Simulation summary

r2SCAN meta-GGA predicts that Pd_Mg^{0} in intermetallic MgTi2Pd9 [P4/mmm, No. 123] (48-atom host supercell) has a density of states within about 0.4 eV of the Fermi energy of 0.611 states/eV per atom.
HSE06 hybrid DFT gives the (11-20) surface of KGdS2 [R-3m] (6.1 Å film) a maximum spin magnetic moment on a single atom of 6.874 Bohr magnetons.
r2SCAN+rVV10 gives a freestanding sheet of W3Mo2S6Se4 [Cm, No. 8] (number of layers: 1) an E_vac − E_CBM of 4.0 eV.
BLYP predicts that intermetallic Ir2CoAl3 [P4/mmm, No. 123] has a density of states within about 0.4 eV of the Fermi energy of 0.287 states/eV per atom, a near-EF spin polarization of 8.02 % and a maximum spin magnetic moment on a single atom of 0.323 Bohr magnetons.
r2SCAN meta-GGA gives the lutetium palladium silicide LuPd2Si [Pnma, No. 62] a unit-cell edge length a of 7.153 Å, a b-axis lattice constant of 6.962 Å and a unit cell dimension c of 5.422 Å.
r2SCAN+rVV10 predicts that Sb_Se (site 1 of 3) in PdGeSe3 [C2/m, No. 12] (sublattice concentration 1/18) has a net spin magnetic moment per cell of 1 Bohr magnetons and a maximum spin magnetic moment on a single atom of 0.331 Bohr magnetons.
DFT-LDA gives BaSrCaRuO6 [F-43m, No. 216] (remark: not the ground state) a density of states within about 0.4 eV of the Fermi energy of 0.568 states/eV per atom and a maximum spin magnetic moment on a single atom of 0.003 Bohr magnetons.
DFT (PBEsol) predicts that Hg_Cu in scandium copper tin sulfide ScCuSnS3 [P2_1/m, No. 11] (sublattice concentration 1/6) (remark: doubtful) has a ΔE_sub of 1.9 eV.
HSE06 hybrid DFT gives the intermetallic ScTi2Ga4(101) surface [I4/mmm, No. 139] (film thickness 4.2 Å) a calculated band gap of 0.0 eV.
MACE-MPA-0 (machine-learned potential) predicts that Se_Te (site 2 of 2) in La8Ge3AsTe4 [R-3m, No. 166] (sublattice concentration 1/8) has a ΔE_sub of -0.6 eV.
HSE06 hybrid DFT gives Ge substituting for Al in InAlO2 [R-3m] (1 in 7) (remark: doubtful: it includes the strain energy of another functional's geometry) a ΔE_sub of 4.2 eV.
SevenNet-0 (machine-learned potential) gives the (11-20) surface of Ni3AgAl4 [R3m] (6.8 Å film) a specific surface energy of 1.0 J/m2.
rev-vdW-DF2 predicts that Nb8RuAl3C4 [Imm2] has a density of states within about 0.4 eV of the Fermi energy of 0.419 states/eV per atom.
SevenNet-l3i5 (machine-learned potential) predicts that the magnesium zinc oxide Mg3Zn5O8 [Pm, No. 6] has an E_form of -1.9 eV/atom.
HSE06 hybrid DFT gives intermetallic Mg2RuIn [P6_3/mmc, No. 194] a density of states within about 0.4 eV of the Fermi energy of 0.400 states/eV per atom.
MACE-MPA-0+D3(BJ) (machine-learned potential) predicts that Bi5SbS9 [Cm, No. 8] has a V/N of 25 Å^3/atom.
r2SCAN meta-GGA predicts that Co substituting for Fe (next to 4 Fe and 8 Ni) in MnFe6PtNi2 [P4mm] (8.33% Co) has a unit-cell edge length a of 2.656 Å, a unit cell dimension c of 17.53 Å, an average distance from the impurity site to the 12 nearest atoms of 2.548 Å and a lattice volume change on a per-atom basis of -0.454 %.
HSE06 hybrid DFT predicts that Y_Zr in intermetallic ZrTaCo4 [F-43m, No. 216] (sublattice concentration 1/4) has a density of states within about 0.4 eV of the Fermi energy of 0.508 states/eV per atom, a near-EF spin polarization of 29.66 %, a net spin magnetic moment per cell of 20.96 Bohr magnetons and a maximum spin magnetic moment on a single atom of 1.880 Bohr magnetons.
HISS predicts that BaRa3F8 [Pm-3m] has a longitudinal wave velocity of the polycrystalline aggregate of 3.760 km s⁻¹, a S-wave velocity of the polycrystalline material of 1.963 km s⁻¹ and a Debye temperature from elastic constants of 236.3 K.
r2SCAN meta-GGA predicts that Fe_Zn^{0} in intermetallic TiFe4Zn [F-43m, No. 216] (24-atom host supercell, chemical potentials taken from the elemental phases) (remark: doubtful) has a formation enthalpy of -0.4 eV.
HSE06 hybrid DFT predicts that the intermetallic CoPdNi4(11-20) surface [P3m1, No. 156] (film thickness 6.3 Å) (remark: doubtful: it includes the strain energy of another functional's geometry) has a specific surface energy of 1.4 J/m2.
DFT (PBEsol) gives the (11-20) surface of BaSrPtGe [R3m] (11.0 Å film) a workfunction of 2.9 eV.
r2SCAN meta-GGA gives the lutetium scandium indium fluoride Lu3ScIn2F14 [Imm2, No. 44] a ρ of 5.563 g cm⁻³, a mean nearest-neighbour (NN) spacing of 2.202 Å, a unit-cell edge length a of 6.817 Å, a b-axis lattice constant of 8.457 Å, a unit cell dimension c of 11.03 Å and a mean Sc–neighbor distance (7 nearest neighbors) of 2.099 Å.
HSE12s predicts that intermetallic Ta2Fe7NiRh2 [Pm, No. 6] (dopants far apart) (remark: doubtful: it includes the strain energy of another functional's geometry) has an E_int of the pair (< 0 for attraction) of -0.212 eV.